- Si(100)-p(2×2) (clean, buckled dimers), surface Si atom (bonded to 3 Si, and to C of the adsorbate; 0.4 Å below the adsorbate-free surface's top heavy atom) beside intact adsorbed HCOOH, at a coverage of 0.85/nm²: r2SCAN on r2SCAN+rVV10 geometries (remark: at best metastable, as a reacted form is lower) Bader charge on Si in the ground state 0.48 e, Bader charge on core-ionised Si, counting the hole's positive charge -0.91 e
- beta-Si₃N₄, Sb_Si center, q = -1: r2SCAN net atomic charge from Bader analysis for one Si atom 3.6 Å from the center of the defect 3.07 e, net atomic charge from Bader analysis for one N atom 3.7 Å from the center of the defect -2.31 e, net atomic charge from Bader analysis for one Si atom 3.7 Å from the center of the defect 3.07 e, net atomic charge from Bader analysis for one N atom 4.1 Å from the center of the defect -2.31 e, net atomic charge from Bader analysis for one N atom 5.0 Å from the center of the defect -2.32 e, net atomic charge from Bader analysis for one N atom 5.3 Å from the center of the defect -2.32 e
- 4H-SiC (P6₃mc, hexagonal), Oᵢ-B_C associate, 4H polytype, charge -1, on the C site with 4 Si at 1.89 Å, atom: Si with 1 B at 1.89 Å and 3 C at 1.90 Å, 1.9 Å from the defect: r2SCAN ground-state Bader charge of Si 2.56 e, defect-induced change in the Bader charge on silicon -0.18 e
- clean NiSi(010) (Pnma setting, b the shortest axis), surface Si atom (bonded to 4 Ni and Si, and to Si of the adsorbate; 0.1 Å above the adsorbate-free surface's top heavy atom) beside intact adsorbed SiMeCl3, at a coverage of 0.89/nm²: r2SCAN on r2SCAN+rVV10 geometries (remark: the thin slab distorts; the surface is metastable, as it has a lower form; at best metastable, as a reacted form is lower) Bader charge on Si in the ground state 0.42 e, Bader charge on core-ionised Si, counting the hole's positive charge -0.65 e
- α-quartz SiO₂ (P3₂21, trigonal), V_O-V_O associate, charge 0, atom: Si with 3 O at 1.63 to 1.64 Å and 1 Si at 2.40 Å, 1.4 Å from the defect: r2SCAN (remark: the vacancy's electrons may be shared out unevenly) ground-state Bader charge of Si 2.42 e, defect-induced change in the Bader charge on silicon -0.81 e